* zinc-blende Si0.5Ge0.5 in F-43m, no. 216: PBEsol mean atomic volume 21.2 Å3/atom
* ordered WS0.5Se0.5Te in P3m1, no. 156, neutral point defect Te_W (next to 3 S and 3 Te), 24-atom cell, from the pure elements: optB88-vdW (remark: doubtful: it includes the strain energy of another functional's geometry) formation energy E_f 4.25 eV
* PdNi2Pt2 in Cm, no. 8: EAM (force field) polycrystalline shear modulus in the Voigt-Reuss-Hill approximation 56.92 GPa, aggregate Young's modulus Y (VRH) 157.4 GPa, Γ-point frequency of the computational cell's topmost phonon branch 222.5 cm^-1, mixing energy relative to Pt2Ni3 and Pt2Pd3 in the C2/m structure 34.30 meV atom⁻¹, Hill-averaged Poisson ratio 0.383, polycrystalline longitudinal elastic wave velocity v_l 4.400 km s⁻¹
* WSSe in R3m, sheet, 1 layer: LDA E_f -0.78 eV/atom
* tetragonal WBaO4: PET-MAD-S 1.6 (machine-learned potential) mean atomic volume 16.8 Å3/atom
* Te11Se in C2, no. 5: LDA (remark: doubtful: it includes the strain energy of another functional's geometry) E_f 0.01 eV/atom
* Ni2MnIn in Fm-3m, (110) surface, 4.2 Å film: PBEsol DOS within ~0.2 eV of E_F 0.701 states/eV per atom, spin polarization near the Fermi level -14.62 %, max. atomic spin moment m_s 3.561 μB
* CrNaSe2, (11-20)-oriented film, about 8 Å thick (on the ordered crystal's own axes), with Hg for the outermost Na: HSE06 magnetization M 0.62 Bohr magnetons per atom
* SnSb2Te4, point defect In_Sn in a sheet, 1 in 4: PBE work function 4.70 eV
* In2YAlN4 in P3m1, neutral N vacancy (next to 1 Al), under +1.5% of biaxial strain in the (0001) plane (on the ordered crystal's own axes), 32-atom cell: PBE calculated widest DOS gap near the Fermi level E_F 0.719 eV, calculated HOMO-LUMO gap 0.000 eV
* CdZnO2 in P3m1, (11-20) surface, 6.7 Å film: PBEsol0 electron affinity 4.17 eV
* NiCo4Hf5 in P4/mmm, no. 123, point defect Sc_Hf (site 3 of 3), 10% Sc: LDA (remark: doubtful) net spin magnetic moment per cell 0.000 μB, max. atomic spin moment m_s 0.000 μB
* α-Al2O3: PBE (remark: doubtful: it includes the strain energy of another functional's geometry) E_f -2.98 eV/atom; vs experiment: formation enthalpy = -3.4735 eV/atom (α)
* B20 CoSi, (001) surface plane, 6.6 Å film: PET-OMat-S (machine-learned potential) surface energy γ 1.91 J m-2
* alpha-cristobalite SiO2 in P4_12_12, no. 92, (001) surface plane, 7.1 Å film: PW91 (remark: doubtful: it includes the strain energy of another functional's geometry) surface energy γ 1.88 J m-2; vs experiment: SiO2 (phase not stated): mean surface energy = 0.287 J/m² (surface free energy in vacuo)
* TaNbN2 in Cm, neutral Ta vacancy (3-fold site), 24-atom cell, from the pure elements: r²SCAN (remark: doubtful: it includes the strain energy of another functional's geometry) formation energy E_f 4.79 eV